PBEsol ΔSCF on r²SCAN+rVV10 geometries run on HfO2(-111) (monoclinic, fluorinated, F coverage 18.3 nm⁻²), O atom (bonded to O) of intact adsorbed O3, adsorbed at a surface density of 0.76 × 10¹⁴ per cm² (remark: its lab check passed, but had no case like this; the surface is metastable, as it has a lower form; less sure, as electrons probably drifted into a level that the hole pulls down) finished: O 1s core-level binding energy (CLBE, from the surface's pre-adsorption vacuum level, aligned to one measured peak) = 540.24 eV, O 1s binding energy shift relative to the substrate peak = 2.41 eV